Computed values

According to r²SCAN, MgZnGe in F-43m has a volume of 18.5 A^3/atom.
According to r2SCAN, against HSE06's band edges, a Cu-on-Si substitution in barium metasilicate (BaSiO3) in P2_12_12_1 has a donor depth below E_c of 4.66 eV, an E_A − E_V of 2.04 eV and a distance of the deepest charge transition level from the closer band edge of 3.17 eV.
According to HSE06+D3, the mercury cadmium sulfide HgCd2S3 in Cc has a volume of 24.6 A^3/atom.
According to r²SCAN, a (201)-oriented surface of Hf2ZnAl5 intermetallic in Pbam has an electron work function of 4.51 eV.
At the r²SCAN level, CaAu2Ga intermetallic in Pnma shows a volume of 20.3 A^3/atom.
According to r2SCAN0, CrMg15O32Si8 in C2/m has a formation energy from the elements of -3.04 eV per atom.
According to vdW-DF3-opt2, NbS4Se2Ta2 in Cm has a net magnetic moment μ of 0.00 μB/atom.
According to r2SCANh, Mg15CdZn16S32 in I-4m2 has a net magnetic moment μ of 0.00 μB/atom.
According to RPBE, the potassium zirconium telluride KZr12Te16 in P-1 has a RPBE-calculated nitrogen adsorption energy ΔE_N* of -2.42 eV.
At the r²SCAN level, ThFeAl4 intermetallic in Pmma shows a mean E_vac for a set of vacancies of 1.50 eV.
According to r²SCAN, Ho5ZnIn4 in P4/mmm (remark: 4f moments left out; the magnetic order is undecided) has a net magnetic moment μ of 0.02 μB/atom.
According to r²SCAN, the neutral Mn vacancy in manganese ruthenium germanide MnRuGe in P-62m has a M_tot(with vacancy) − M_tot(pristine) of -5.07 μ_B.